First-principles data

oxygen vacancy near the a-La2O3/a-SiO2 interface (at a depth of 0.5 Å in amorphous La2O3 from interface 1) was studied in HISS (remark: one site in one model; the defect moves or rebonds away from this site; a lower state of another sort isn't counted; a lower structure may be missing; the same calculation in HSE06 missed its lab check), where its thermodynamic charge-state transition energy (+2/+1) measured from the valence band top of amorphous La2O3 equals 2.07 eV.
Within r²SCAN, oxygen vacancy near the a-La2O3/a-HfO2 interface (at a depth of 2.2 Å in amorphous HfO2 from interface 2, 4-fold coordinated by Hf) (remark: one site in one model; the glass itself may hold the carrier; the same calculation in HSE06 missed its lab check) is found to have a thermodynamic charge-state transition energy (0/-2) measured from the valence band top of amorphous La2O3 of 3.34 eV.